Computed values

Q: What does PBEsol give for AsCsF6 (R-3)?
A: The min. optical phonon freq. at Γ (imag. as negative) is 47.33 1/cm, the one-third of the trace of the high-frequency dielectric tensor is 2.074, the mean long-wavelength refractive index is 1.440 and the signed birefringence (nε − nω) is 0.013.

Q: What does SevenNet-0 (machine-learned potential) give for a two-dimensional (2D) nanosheet of BiClTe (uniaxially strained by -1.6% along a shortest lattice vector)?
A: The min. optical phonon freq. at Γ (imag. as negative) is 58.19 1/cm.

Task: estimate the LDA result for anatase TiO2 (I41/amd) (+2% biaxial strain in the (001) plane).
Answer: min. optical phonon freq. at Γ (imag. as negative) 123.7 1/cm

Task: estimate the EAM (force field) result for Al5Cu (R-3c).
Answer: min. optical phonon freq. at Γ (imag. as negative) 76.23 1/cm